crystal; space group; case; functional; remark; result
AuAl2; Fm-3m; Au on Al's site; RPBE + dilute-defect thermodynamics; not checked against measurements; "apparent defect formation energy at 300 °C, stoichiometric composition 1.16 eV; apparent defect formation energy at 300 °C, 0.2 at.% excess Al 2.33 eV; apparent defect formation energy at 300 °C, 0.2 at.% excess Au 0.00 eV"
titanium monosilicide; Pnma, orthorhombic; antisite titanium on the silicon sublattice; r2SCAN + dilute-defect thermodynamics; "not checked against measurements; uses lower magnetic states in which it wasn't relaxed"; "apparent defect formation energy at 300 °C, stoichiometric composition 3.37 eV; apparent defect formation energy at 300 °C, 0.2 at.% excess Si 7.07 eV; apparent defect formation energy at 300 °C, 0.2 at.% excess Ti 0.00 eV"
OsAl; Pm-3m, cubic; osmium interstitial, most favourable hollow-site position identified, excluding dumbbell configurations; r2SCAN + dilute-defect thermodynamics; "not checked against measurements; uses lower magnetic states in which it wasn't relaxed"; "apparent defect formation energy at 300 °C, stoichiometric composition 6.28 eV; apparent defect formation energy at 300 °C, 0.2 at.% excess Al 6.78 eV; apparent defect formation energy at 300 °C, 0.2 at.% excess Os 5.78 eV"
Al3Ti; I4/mmm; Al vacancy, site of multiplicity 2 and symmetry 4/mmm, D022 structure; RPBE + dilute-defect thermodynamics; the same calculation in r2SCAN missed its lab check on diffusion in compounds; "apparent defect formation energy at 300 °C, stoichiometric composition 2.11 eV; apparent defect formation energy at 300 °C, 0.2 at.% excess Al 2.42 eV; apparent defect formation energy at 300 °C, 0.2 at.% excess Ti 1.81 eV"
ruthenium aluminide; Pm-3m, cubic; vacancy on the ruthenium sublattice; r2SCAN + dilute-defect thermodynamics; "this method missed its lab check on diffusion in compounds; uses lower magnetic states in which it wasn't relaxed"; "apparent defect formation energy at 300 °C, stoichiometric composition 1.53 eV; apparent defect formation energy at 300 °C, 0.2 at.% excess Al 1.05 eV; apparent defect formation energy at 300 °C, 0.2 at.% excess Ru 2.01 eV"
zirconium trialuminide; Pm-3m, cubic; vacancy on the zirconium sublattice; RPBE + dilute-defect thermodynamics; the same calculation in r2SCAN missed its lab check on diffusion in compounds; "apparent defect formation energy at 300 °C, stoichiometric composition 0.59 eV; apparent defect formation energy at 300 °C, 0.2 at.% excess Al 0.00 eV; apparent defect formation energy at 300 °C, 0.2 at.% excess Zr 1.16 eV"
niobium trialuminide; I4/mmm, tetragonal; niobium interstitial, tI8 (D0_22) structure, in an interstitial hole, non-split, lowest formation energy among the sites found; PBEsol + dilute-defect thermodynamics; not checked against measurements; "apparent defect formation energy at 300 °C, stoichiometric composition 7.02 eV; apparent defect formation energy at 300 °C, 0.2 at.% excess Al 8.76 eV; apparent defect formation energy at 300 °C, 0.2 at.% excess Nb 5.72 eV"
Os2Al3; I4/mmm, tetragonal; vacancy on the osmium sublattice; PBEsol + dilute-defect thermodynamics; "the same calculation in r2SCAN missed its lab check on diffusion in compounds; uses lower magnetic states in which it wasn't relaxed"; "apparent defect formation energy at 300 °C, stoichiometric composition 1.85 eV; apparent defect formation energy at 300 °C, 0.2 at.% excess Al 1.03 eV; apparent defect formation energy at 300 °C, 0.2 at.% excess Os 2.66 eV"
pentatungsten trisilicide; I4/mcm, tetragonal; W substituting for Si and paired with an Si self-interstitial, minimum-energy arrangement from the configurations searched; RPBE + dilute-defect thermodynamics; not checked against measurements; "apparent defect formation energy at 300 °C, stoichiometric composition 4.97 eV; apparent defect formation energy at 300 °C, 0.2 at.% excess Si 5.32 eV; apparent defect formation energy at 300 °C, 0.2 at.% excess W 4.83 eV"
Al8Mo3; C2/m; Al vacancy, site of multiplicity 4 and symmetry m, lowest such form found, cell with β = 101°; PBEsol + dilute-defect thermodynamics; the same calculation in r2SCAN missed its lab check on diffusion in compounds; "apparent defect formation energy at 300 °C, stoichiometric composition 2.11 eV; apparent defect formation energy at 300 °C, 0.2 at.% excess Al 2.61 eV; apparent defect formation energy at 300 °C, 0.2 at.% excess Mo 1.64 eV"
CuAl; C2/m; Cu vacancy, site of multiplicity 4 and symmetry m, lowest such form found, cell with β = 125°; RPBE + dilute-defect thermodynamics; the same calculation in r2SCAN missed its lab check on diffusion in compounds; "apparent defect formation energy at 300 °C, stoichiometric composition 0.33 eV; apparent defect formation energy at 300 °C, 0.2 at.% excess Al 0.07 eV; apparent defect formation energy at 300 °C, 0.2 at.% excess Cu 0.50 eV"
trinickel silicide; Pm-3m, cubic; vacancy on the nickel sublattice; PBEsol + dilute-defect thermodynamics; "the same calculation in r2SCAN missed its lab check on diffusion in compounds; uses lower magnetic states in which it wasn't relaxed"; "apparent defect formation energy at 300 °C, stoichiometric composition 1.58 eV; apparent defect formation energy at 300 °C, 0.2 at.% excess Ni 1.88 eV; apparent defect formation energy at 300 °C, 0.2 at.% excess Si 1.29 eV"
CaSi2; R-3m; Ca on Si's site, site of multiplicity 6 and symmetry 3m, lowest such form found; PBEsol + dilute-defect thermodynamics; not checked against measurements; "apparent defect formation energy at 300 °C, stoichiometric composition 4.06 eV; apparent defect formation energy at 300 °C, 0.2 at.% excess Ca 0.84 eV; apparent defect formation energy at 300 °C, 0.2 at.% excess Si 5.34 eV"
hafnium monosilicide; Pnma, orthorhombic; silicon interstitial, most favourable hollow-site position identified, excluding dumbbell configurations; RPBE + dilute-defect thermodynamics; not checked against measurements; "apparent defect formation energy at 300 °C, stoichiometric composition 4.44 eV; apparent defect formation energy at 300 °C, 0.2 at.% excess Hf 6.44 eV; apparent defect formation energy at 300 °C, 0.2 at.% excess Si 3.00 eV"
vanadium trialuminide; I4/mmm, tetragonal; antisite vanadium on the aluminum sublattice, Wyckoff multiplicity 2, site symmetry 4/mmm, D0_22 structure; PBEsol + dilute-defect thermodynamics; not checked against measurements; "apparent defect formation energy at 300 °C, stoichiometric composition 1.26 eV; apparent defect formation energy at 300 °C, 0.2 at.% excess Al 2.95 eV; apparent defect formation energy at 300 °C, 0.2 at.% excess V 0.00 eV"
scandium monosilicide; Cmcm, orthorhombic; scandium interstitial, most favourable hollow-site position identified, excluding dumbbell configurations; r2SCAN + dilute-defect thermodynamics; not checked against measurements; "apparent defect formation energy at 300 °C, stoichiometric composition 5.76 eV; apparent defect formation energy at 300 °C, 0.2 at.% excess Sc 3.65 eV; apparent defect formation energy at 300 °C, 0.2 at.% excess Si 7.25 eV"
Al2Sc; Fd-3m, cubic; aluminum interstitial, near-⟨1-11⟩ Al-Sc split interstitial on the Sc site; r2SCAN + dilute-defect thermodynamics; not checked against measurements; "apparent defect formation energy at 300 °C, stoichiometric composition 3.95 eV; apparent defect formation energy at 300 °C, 0.2 at.% excess Al 3.42 eV; apparent defect formation energy at 300 °C, 0.2 at.% excess Sc 4.48 eV"
TaSi2; P6222; Si vacancy; PBEsol + dilute-defect thermodynamics; the same calculation in r2SCAN missed its lab check on diffusion in compounds; "apparent defect formation energy at 300 °C, stoichiometric composition 2.10 eV; apparent defect formation energy at 300 °C, 0.2 at.% excess Si 3.15 eV; apparent defect formation energy at 300 °C, 0.2 at.% excess Ta 1.03 eV"
Zr3Al; Pm-3m; Al vacancy; RPBE + dilute-defect thermodynamics; the same calculation in r2SCAN missed its lab check on diffusion in compounds; "apparent defect formation energy at 300 °C, stoichiometric composition 2.15 eV; apparent defect formation energy at 300 °C, 0.2 at.% excess Al 2.74 eV; apparent defect formation energy at 300 °C, 0.2 at.% excess Zr 1.55 eV"
zirconium monosilicide; Cmcm, orthorhombic; antisite zirconium on the silicon sublattice; RPBE + dilute-defect thermodynamics; not checked against measurements; "apparent defect formation energy at 300 °C, stoichiometric composition 4.89 eV; apparent defect formation energy at 300 °C, 0.2 at.% excess Si 7.77 eV; apparent defect formation energy at 300 °C, 0.2 at.% excess Zr 0.69 eV"
cobalt disilicide; Fm-3m, cubic; antisite silicon on the cobalt sublattice; RPBE + dilute-defect thermodynamics; not checked against measurements; "apparent defect formation energy at 300 °C, stoichiometric composition 0.53 eV; apparent defect formation energy at 300 °C, 0.2 at.% excess Co 1.46 eV; apparent defect formation energy at 300 °C, 0.2 at.% excess Si -0.01 eV"
Al2Ti; Cmmm, orthorhombic; antisite titanium on the aluminum sublattice, site of multiplicity 4 and symmetry m2m, with the a axis shorter than b; PBEsol + dilute-defect thermodynamics; not checked against measurements; "apparent defect formation energy at 300 °C, stoichiometric composition 1.32 eV; apparent defect formation energy at 300 °C, 0.2 at.% excess Al 2.44 eV; apparent defect formation energy at 300 °C, 0.2 at.% excess Ti 0.20 eV"
zirconium disilicide; Cmcm, orthorhombic; vacancy on the silicon sublattice, Wyckoff multiplicity 4, site symmetry m2m, lowest such form found; r2SCAN + dilute-defect thermodynamics; this method missed its lab check on diffusion in compounds; "apparent defect formation energy at 300 °C, stoichiometric composition 1.10 eV; apparent defect formation energy at 300 °C, 0.2 at.% excess Si 1.65 eV; apparent defect formation energy at 300 °C, 0.2 at.% excess Zr 0.00 eV"
palladium silicide; P-62m, hexagonal; antisite silicon on the palladium sublattice, Wyckoff multiplicity 3, site symmetry m2m, lowest such form found; PBEsol + dilute-defect thermodynamics; "not checked against measurements; the crystal distorts easily, so it may depend on the cell"; "apparent defect formation energy at 300 °C, stoichiometric composition 2.10 eV; apparent defect formation energy at 300 °C, 0.2 at.% excess Pd 3.87 eV; apparent defect formation energy at 300 °C, 0.2 at.% excess Si 0.90 eV"